r2SCAN+SOC run on LaAg4Al2 (space group I4/mmm) finished: average DOS within approximately ±0.2 eV of the Fermi level = 0.387 states/eV per atom
DFT (PBEsol) run on Nb2Zn3Ga (space group R-3m), Sc substituting for Nb, 1 in 8 finished: ΔE_sub = -0.2 eV
hybrid DFT (HSE06) run on Rh5Al (space group P4/mmm), (101) slab, 10.6 Å thick film finished: work function = 4.6 eV
hybrid DFT (HSE06) run on Al2GeS (space group I-42d), (110) slab, 5.9 Å thick film finished: work function = 5.0 eV
DFT (PBEsol) run on LaZrNi2Ge2 (space group P-3m1) finished: average DOS within approximately ±0.2 eV of the Fermi level = 0.593 states/eV per atom, VRH shear modulus G = 61.56 GPa, Young's modulus (Voigt–Reuss–Hill average) = 157.5 GPa, stiffness matrix element C11 = 228.0 GPa, stiffness matrix element C12 = 81.12 GPa, stiffness matrix element C13 = 77.23 GPa
r2SCAN+D3(BJ)-ATM+SOC run on Ba2Zn4InGe3 (space group P-4m2), Cd_{In}, 1 in every 4 substituted finished: average DOS within approximately ±0.4 eV of the Fermi level = 0.277 states/eV per atom
LAK run on CaRu6P4 (space group P-6m2) finished: average DOS within approximately ±0.4 eV of the Fermi level = 0.493 states/eV per atom
TM run on Nb4VC5, film, in (110) orientation,, slab thickness ca. 9 Å, Miller indices {321} in the underlying cubic lattice, Ta substitution at the outermost Nb positions finished: work function = 3.8 eV
hybrid DFT (HSE06) run on K5PdO2I (space group P4/mmm), Ba substituting for K (14-fold site), 1 in 20 finished: calculated largest eigenvalue gap in the neighborhood of the Fermi level = 1.506 eV, calculated energy of the lowest unoccupied state relative to the highest occupied state = 0.000 eV
DFT (r2SCAN) run on RuNi3Al4 (space group P4/mmm), (110) surface, 10.4 Å film finished: surface formation energy = 1.9 J/m²
r2SCAN-L run on Na5HCl4 (space group R-3m) (remark: doubtful: it includes the strain energy of another functional's geometry) finished: formation energy per atom = -1.7 eV/atom
DFT (r2SCAN) run on α-Sn, (311) slab, hydrogen-terminated film, 9.9 Å thick finished: surface energy referenced to the bulk and molecular H2 = 0.600 J/m²